DFT results

With DFT (r2SCAN), we obtain for W2Mo5 in R-3m a bulk modulus of 286 GPa.
With DFT (r2SCAN), we obtain for Sr$_{3}$Ca$_{5}$ in #65 a d$_{NN}$(Sr–Ca) of 4.01 Å and a first-neighbor distance r(Ca–Ca) of 4.03 Å.
Calculations on Cs2ZnO2 in P21/c with r2SCAN shifted to the HSE06 gap yield a refractive index n along [010] at λ = 589 nm of 1.86, a principal refractive index at 589 nm (axis inclined 45° to c) of 1.86 and a principal refractive index at 589 nm (18° from a) of 1.89.
With DFT (r2SCAN), we obtain for Nb$_{2}$RhPt in #123 (remark: metallic, and in good metals electrons carry most of the heat) a Pugh ratio (K/G) of 2.38, a longitudinal speed of sound of 5.48 km/s, a transverse sound velocity of 2.85 km/s, a Debye sound velocity v$_{D}$ of 3.18 km/s, a θ$_{Debye}$ of 377 K and a minimum lattice thermal conductivity κ$_{min}$ of 0.98 W/(m K).
Calculations on Li2USeS2 in C2/m with hybrid DFT (HSE06) yield a computed smallest direct band-gap energy E$_{g}$,dir of 2.22 eV.
Calculations on MnNi$_{5}$Al$_{4}$ in #123 with DFT (r2SCAN) yield a principal component of the electric field gradient at the manganese site of 0.84 ×10²¹ V/m², a Mn-site field-gradient asymmetry parameter of 0.00, a magnitude of the Mn quadrupole coupling constant of 6.69 MHz and a highest-frequency Mn NQR line of 2.01 MHz.
Calculations on K$_{2}$NaLaBr$_{6}$ in #14 with r2SCAN+rVV10 yield a volume of 33.6 A^3/atom.
Calculations on Sc$_{2}$WO$_{6}$ in #136 with DFT (r2SCAN) yield an average Bader charge of Sc of 2.15 e, an average Bader charge of W of 3.20 e and an average Bader charge of O of -1.25 e.